Calculated properties

| crystal | space group | system | experiment | functional | computed band gap E$_g$ [eV] |
|---|---|---|---|---|---|
| tetragonal MoO$_2$(110) surface | - | 9.8 Å thick film | - | HSE06 | 0.00 |
| LiCdInTe$_2$Se | P1 | - | - | HSE06 | 1.99 |
| K$_2$HgSnSe$_4$(001) surface | I$\bar{4}$2m | 10.4 Å thick film | bulk K2HgSnSe4 (tetragonal): band gap = 2.01 eV | HSE06 | 0.62 |
| Ti$_2$BN | Cmcm | - | - | HISS | 0.00 |
| TiRu3Al2 | Cmmm | (010) surface, 19.0 Å film | - | HSE06 | 0.00 |
| SnGeSe$_3$ | P2$_1$/c | atomically thin sheet, layer count 1 | - | HSE06 | 2.19 |
| Sc$_3$Pt$_4$In(10$\bar{1}$0) surface | R$\bar{3}$m | 4.0 Å thick film | - | HSE06 | 0.00 |
| HfTaC$_2$(001) surface | P4/nmm | 9.0 Å thick film | - | HSE03 | 0.00 |
| MgYSc$_2$Zn$_4$(10$\bar{1}$0) surface | R$\bar{3}$m | 5.4 Å thick film | - | PBEsol | 0.00 |
| CaZn2AlSi | - | (100) film, about 12 Å thick ({100} on the underlying tetragonal axes), with Sr for the outermost Ca | - | HSEsol+SOC | 0.00 |
| TiPdSi(010) surface | Pnma | 7.5 Å thick film | - | HSE06 | 0.00 |
| Cs$_2$AcBiTe$_4$ | P2/m | - | - | r²SCAN | 1.71 |